crystal & system & theory & remark & log10 of the rate constant of the reaction from the adsorbed state in s⁻¹ (250 °C) \\
\hline
methylated amorphous SiO$_{2}$ with 2.8 × 10¹⁴ Si-CH$_{3}$/cm² and 1.4 × 10¹⁴ OH/cm² (SiOCH model) & reaction O-H* + SiH3Cl → O-SiH2Cl* + H2, lateral cell area 1.45 nm², under 10 Pa of gas & transition-state theory on optB88-vdW//r2SCAN+rVV10 & r2SCAN+rVV10 missed its lab check on sticking probabilities; one patch of a glass that a learned potential made; the slab may have a lower form; with estimated vibrations & -3.0 \\
amorphous Si3N4 with 4.3 NH2 and 4.3 NH per nm² & reaction [C11H19O2]* + Hf(NMe2)4 → NMe2* + [C11H19O2]Hf(NMe2)3 (Hf(NMe2)4 = tetrakis(dimethylamido)hafnium) at a full inhibitor layer of 2,2,6,6-tetramethyl-3,5-heptanedione (enol) (bound by Hthd + NH2* → C11H19O2* + NH3; 1.7 per nm²), 1.16 nm² cell, gas at 10 Pa & transition-state theory on rev-vdW-DF2//r2SCAN+rVV10 & not checked against measurements; from a constrained structure, not a true saddle; its edge-sharing tetrahedra may be unusually reactive; one patch of a glass that a learned potential made; the slab has a lower form; with estimated vibrations & -60.0 \\
amorphous Al$_{2}$O$_{3}$ film surface with an areal OH density of 7.2/nm² & reaction OctSH → C8H17S* + H* (by S-H scission; OctSH = 1-octanethiol), lateral cell area 2.22 nm², under 10 Pa of gas & transition-state theory on rev-vdW-DF2//r2SCAN+rVV10 & this method missed its lab check on sticking probabilities; one patch of a glass that a learned potential made; the slab has a lower form; with estimated vibrations & 6.7 \\
amorphous HfO$_{2}$ film surface with an areal OH density of 6.7/nm² & reaction O-H* + HfCpCl3 → O-Hf(C5H5)Cl2* + HCl (HfCpCl3 = trichloro(cyclopentadienyl)hafnium), lateral cell area 1.19 nm², under 10 Pa of gas & transition-state theory on optB88-vdW//r2SCAN+rVV10 & r2SCAN+rVV10 missed its lab check on sticking probabilities; from a constrained structure, not a true saddle; one patch of a glass that a learned potential made; with estimated vibrations & 3.5 \\
bare Ru(0001) & reaction Hf(NMe2)4 → Hf(NMe2)3* + NMe2* (Hf(NMe2)4 = tetrakis(dimethylamido)hafnium) at a full inhibitor layer of N,N-dimethylaniline (bound by PhNMe2 → C8H10N* + ½ H2; 1.9 per nm²), 1.57 nm² cell, gas at 10 Pa & transition-state theory on rev-vdW-DF2//r2SCAN+rVV10 & not checked against measurements; from a constrained structure, not a true saddle; the inhibitors move aside, over an unknown barrier; with estimated vibrations & -12.0 \\
bare (110) face of tungsten & reaction Hf(NMe2)4 → Hf(NMe2)3* + NMe2* (Hf(NMe2)4 = tetrakis(dimethylamido)hafnium) at a full inhibitor layer of acetic acid (bound by AcOH → C2H3O2* + ½ H2; 7.4 per nm²), less one molecule per cell,, lateral cell area 1.48 nm², under 10 Pa of gas & transition-state theory on rev-vdW-DF2//r2SCAN+rVV10 & not checked against measurements; from a constrained structure, not a true saddle; the inhibitors move aside, over an unknown barrier; with estimated vibrations & -30.8 \\